Simulation summary

Task: estimate the GGA-PBE result for K4TeO5 [P-1].
Answer: computed smallest direct gap 1.917 eV

Task: estimate the GGA-PBE result for WCrO6 [P4mm] (remark: doubtful: the gap is so narrow that the bands may be crossed or inverted).
Answer: computed smallest direct gap 0.025 eV